Calculated properties

[PBE0-D3(BJ)] gaseous W(NMe2)6: W-N bond length (central atom to ligand) = 2.021 Å, IAO charge on the central W = 1.62 e, QTAIM atomic charge q(W) at the central atom = 2.74 e
[PBE0-D3(BJ)] gaseous W(NtBu)2(OH)2: W-N bond length (central atom to ligand) = 1.744 Å, W-O bond length (central atom to ligand) = 1.907 Å, IAO charge on the central W = 1.65 e, QTAIM atomic charge q(W) at the central atom = 2.69 e